Simulation summary

1. AlInN2 (space group Cmmm): DFT (LDA) (remark: doubtful: it includes the strain energy of another functional's geometry) energy of mixing from AlN and InN in the P42/mnm structure 37.98 meV/atom